Computed values

Task: estimate the r2SCAN result for an In atom (neighbours O at 2.11, 2.16, 2.16, 2.18 and 2.27 Å; nearest metal Zn at 3.05 Å; 2.26 Å from the defect) at an O vacancy (charge +1; the missing O was bonded to 3 In and 1 Ga; nearest metals In at 2.1 Å, In at 2.3 Å, Ga at 2.3 Å, In at 2.5 Å and Ga at 3.4 Å) in InGaZnO4 with an amorphous structure (remark: not checked against measurements; a learned potential made the glass; it may ionize in a larger cell; this method's Ga and In couplings were 30 to 70% too small in two measured radicals; the isotropic part lacks core polarization; this form is never the stable one in HSE06).
Answer: a_iso(¹¹⁵In) 808 MHz, ¹¹⁵In hyperfine coupling tensor principal component (smallest in magnitude) 793 MHz, ¹¹⁵In HFCC (intermediate-magnitude principal component) 794 MHz and strongest principal hyperfine coupling to the indium-115 nucleus 836 MHz

Q: What does HSE06 on r2SCAN geometries give for an In atom (neighbours O at 2.11, 2.14, 2.25, 2.34, 2.38 and 2.41 Å; nearest metal Ga at 3.17 Å; 5.49 Å from the defect) at an O vacancy (charge +1; the missing O was bonded to 3 In and 1 Zn; nearest metals In at 2.2 Å, In at 2.2 Å, Zn at 2.7 Å, In at 2.8 Å and Zn at 3.7 Å) in amorphous indium gallium zinc oxide with an atomic ratio of In:Ga:Zn = 10:1:1 (remark: not checked against measurements; a learned potential made the glass; this method's Ga and In couplings were 30 to 70% too small in two measured radicals; the isotropic part lacks core polarization; this form is never the stable one in HSE06)?
A: The a_iso(¹¹⁵In) is 73.9 MHz, the ¹¹⁵In hyperfine coupling tensor principal component (smallest in magnitude) is 73.0 MHz, the ¹¹⁵In HFCC (intermediate-magnitude principal component) is 73.2 MHz and the strongest principal hyperfine coupling to the indium-115 nucleus is 75.5 MHz.

Task: estimate the r2SCAN result for an In atom (neighbours O at 2.00, 2.05, 2.13 and 2.18 Å; nearest metal Zn at 3.15 Å; 2.49 Å from the defect) at an O vacancy (charge +1; the missing O was bonded to 1 In and 3 Zn; nearest metals Zn at 1.5 Å, Zn at 2.1 Å, In at 2.5 Å, Zn at 3.5 Å and Ga at 3.6 Å) in amorphous In-Ga-Zn oxide (In:Ga:Zn = 2:1:2) (remark: not checked against measurements; a learned potential made the glass; it may ionize in a larger cell; this method's Ga and In couplings were 30 to 70% too small in two measured radicals; the isotropic part lacks core polarization; this form is never the stable one in HSE06).
Answer: a_iso(¹¹⁵In) 349 MHz, ¹¹⁵In hyperfine coupling tensor principal component (smallest in magnitude) 329 MHz, ¹¹⁵In HFCC (intermediate-magnitude principal component) 334 MHz and strongest principal hyperfine coupling to the indium-115 nucleus 384 MHz

Task: estimate the LAK on r2SCAN geometries result for an In atom (neighbours O at 2.09, 2.12, 2.14, 2.21 and 2.42 Å; nearest metal In at 3.07 Å; 4.55 Å from the defect) at an O vacancy (charge +1; the missing O was bonded to 4 In; nearest metals In at 2.2 Å, In at 2.3 Å, In at 2.4 Å, In at 2.5 Å and In at 3.2 Å) in amorphous indium gallium zinc oxide with an atomic ratio of In:Ga:Zn = 4:2:3 (remark: not checked against measurements; a learned potential made the glass; it may ionize in a larger cell; the isotropic part lacks core polarization; this form is never the stable one in HSE06).
Answer: a_iso(¹¹⁵In) 306 MHz, ¹¹⁵In hyperfine coupling tensor principal component (smallest in magnitude) 303 MHz, ¹¹⁵In HFCC (intermediate-magnitude principal component) 303 MHz and strongest principal hyperfine coupling to the indium-115 nucleus 311 MHz